Computed values

Q: What does HSE06 hybrid DFT give for orthorhombic Cs2NaLaAs2 (Ibam)?
A: The calculated band-gap energy is 1.75 eV.

Q: What does GGA-PBE give for Eu2SeS (R-3m)?
A: The highest magnetic moment on any atom is 6.75 μB, the magnetization is 1.52 T, the magnitude of the spin polarisation P at the Fermi energy is 82 % and the E(lowest non-FM order) − E(FM) is 11 meV per magnetic atom.

Task: estimate the r2SCAN meta-GGA result for tetragonal Li10Mn8Ni9Ge9 (I-4m2).
Answer: mean atomic volume 12.3 Å3/atom

Q: What does GGA-PBE give for orthorhombic VCoB3 (Cmcm)?
A: The G is 207 GPa and the elastic modulus (E) is 502 GPa.

Q: What does r2SCAN meta-GGA give for YMo2Si2C (P4/mmm)?
A: The mean atomic volume is 15.6 Å3/atom.

Task: estimate the GGA-PBE result for tetragonal SrMg2As2 (I4/mmm).
Answer: net magnetization 0.00 μB per atom

Q: What does constrained RPA (on PBEsol's bands without spin) give for rhombohedral VCl3 (R-3)?
A: The constrained-RPA on-site interaction U for the frontier d manifold is 3.5 eV, the on-site exchange interaction J of the frontier d bands in the constrained random-phase approximation is 0.41 eV, the correlation strength U/W of the frontier d bands from constrained RPA is 4.50 and the interionic electron-transfer cost normalised to the hopping-induced spread of the orbitals is 2.48.

Q: What does r²SCAN+U give for trigonal FeTi(BO3)2 (P-3)?
A: The calculated density is 3.33 g cm⁻³ and the energy above the convex hull of competing phases is 77 meV/atom.